Computed values

formula, case, theory, remark, result
"Mg/Ti co-doped zinc-blende Al0.67Sc0.33N (4.17% Mg and 4.17% Ti, as fractions of cation sites)", "stress-free, Al28Sc16Ti2Mg2N48 SQS supercell, one configuration", r2SCAN+rVV10, -, CN_eff(Ti) 4.0; mean bond length at Ti sites 1.930 Å; CN_eff(N) 3.8; mean bond length at N sites 1.957 Å
anatase TiO2 co-doped with 1 Sc substituting for Ti and 1 interstitial Li per 16 formula units, "lowest-energy config. found, stress = 0, s.g. Pmm2", r2SCAN+rVV10, not checked against measurements, CN_eff(Ti) 5.9; maximum atomic displacement of Ti relative to its ideal position 0.06 Å; maximum atomic displacement of O relative to its ideal position 0.21 Å; average distance from Li to its bonded neighbors 1.922 Å; min. Li bond length 1.896 Å; CN_eff(Li) 4.3
perovskite BaTiO3/BaSnO3 (001) superlattice, "period of 3 and 1 cation planes, no applied stress, space group 38, Amm2", r2SCAN+rVV10, not checked against measurements, CN_eff(Ti) 4.9; maximum atomic displacement of Ti relative to its ideal position 0.20 Å; average distance from Sn to its bonded neighbors 2.050 Å; min. Sn bond length 2.031 Å; CN_eff(Sn) 6; maximum atomic displacement of Sn relative to its ideal position 0.04 Å
perovskite SrTiO3/SrZrO3 (001) superlattice, "alternating 1 and 3 cation planes, zero stress, space group Pc", r2SCAN+rVV10, not checked against measurements, CN_eff(Ti) 4.8; maximum atomic displacement of Ti relative to its ideal position 0.22 Å; average distance from Zr to its bonded neighbors 2.088 Å; min. Zr bond length 2.062 Å; CN_eff(Zr) 6; maximum atomic displacement of Zr relative to its ideal position 0.10 Å